First-principles data

When Zn5In2S8 (space group I-4m2) is calculated with r²SCAN, the largest Pockels coefficient is 3.48 pm/V, the largest n3r is 45.6 pm/V and the largest n3r over the permittivity along the field is 4.85 pm/V.
When AgZn2InTe4 (space group I-42m) is calculated with r²SCAN and r²SCAN+rVV10, the largest Pockels coefficient is 6.13 pm/V, the largest n3r is 157 pm/V and the largest n3r over the permittivity along the field is 14.0 pm/V.
We ran r²SCAN on Na3VO3S (space group R3c) and found that its largest Pockels coefficient is 2.20 pm/V, its largest n3r is 11.5 pm/V and its largest n3r over the permittivity along the field is 1.72 pm/V.
We ran r²SCAN+rVV10 on CsCdBr3 (space group P63/mmc) and found that its largest Pockels coefficient is 0.00 pm/V, its largest n3r is 0.00 pm/V and its largest n3r over the permittivity along the field is 0.00 pm/V.
We ran r²SCAN and r²SCAN+rVV10 on WMoSeS3 (space group P-6m2) and found that its largest Pockels coefficient is 0.24 pm/V, its largest n3r is 12.9 pm/V and its largest n3r over the permittivity along the field is 0.91 pm/V.
When RbHTeOF4 (space group C2/c) is calculated with r²SCAN, the largest Pockels coefficient is 0.00 pm/V, the largest n3r is 0.00 pm/V and the largest n3r over the permittivity along the field is 0.00 pm/V.
When Cs4Au6S5 (space group P31m) is calculated with r²SCAN and r²SCAN+rVV10, the largest Pockels coefficient is 2.94 pm/V, the largest n3r is 21.4 pm/V and the largest n3r over the permittivity along the field is 3.80 pm/V.
We ran r²SCAN on ZnTeO4 (space group Pnc2) and found that its largest Pockels coefficient is 1.77 pm/V, its largest n3r is 16.7 pm/V and its largest n3r over the permittivity along the field is 1.48 pm/V.